Calculations on Al3AsSb2 in I-4m2 with r2SCAN+D3(BJ) yield a frequency of the lowest Γ-point optical mode (negative values denote imaginary frequencies) of 64.22 cm^-1.
With DFT-PBE, we obtain for ordered Al<sub>3</sub>Si<sub>0.5</sub>Ge<sub>0.5</sub> in P-6m2, No. 187 (remark: doubtful: the k-mesh, or the interpolation on it, may be too coarse) an electronic DOS in a window of about ±0.2 eV centered on the Fermi energy of 0.459 states/eV per atom.